DFT results

HSE06 at r²SCAN's lattice gives a B-on-Ga substitution adjacent to an As-on-Ga antisite defect in zinc-blende gallium arsenide (F-43m) (charge 0, Cs symmetry) an average B–As bond length (4 bonds of the defect B, 64-site supercell, single k-point) of 2.137 angstrom.